First-principles data

1. SrLaGa2 in Amm2, #38: WC formation energy from the elements -0.5 eV per atom
2. Cs2Li4BiSb in Pmm2, #25: r2SCAN+D4 (remark: without LO-TO splitting) highest Γ-point phonon frequency 392 1/cm
3. MoCuAl in P4/nmm, #129: PET-MAD-S 1.6 (machine-learned potential) average volume per atom 14 Å³/atom
4. CaScNi2As2 in P-3m1, #164: HSE06 near-Fermi-level density of states (DOS, window half-width ≈ 0.2 eV) 0.251 states/eV per atom